Computed values

| crystal | system | theory | remark | isotropic ⁹¹Zr hyperfine coupling a [MHz] |
|---|---|---|---|---|
| monoclinic zirconia | C incorporated on the O sublattice adjacent to Y incorporated on the Zr sublattice, charge +2, spin 1/2, on the O site with 3 Zr at a mean 2.09 Å, about C1 symmetry, nucleus: Zr with 7 O at 2.10 to 2.23 Å, 2.93 Å from the atom with the most spin | r²SCAN on HSE06 geometries | the isotropic part is numerically unsure by about 3 MHz; the isotropic part lacks core polarization; in a test radical the isotropic part was over 25% off the all-electron value | -9.34 |